Calculated properties

r2SCAN predicts that the Zr-Ta-Nb-Ru compound Zr₂Ta₂NbRu in C2/m has a mean distance from the Ru site to its 6 nearest neighbours of 2.676 Å.

r2SCAN gives RuZrN₂ (ruthenium zirconium nitride) in C2/m a mean distance from the Ru site to its 6 nearest neighbours of 2.185 Å.

r2SCAN gives ruthenium(III) oxide (Ru₂O₃) in C2/m a mean distance from the Ru site to its 6 nearest neighbours of 2.073 Å.

r2SCAN predicts that YRuH₆ (yttrium ruthenium hydride) in C2/m has a mean distance from the Ru site to its 6 nearest neighbours of 1.670 Å.

r2SCAN gives W₃RuN₄ (tungsten ruthenium nitride) in Fmm2 (remark: doubtful: the result may have an error that comes from the set-up or the analysis) a mean distance from the Ru site to its 6 nearest neighbours of 2.270 Å.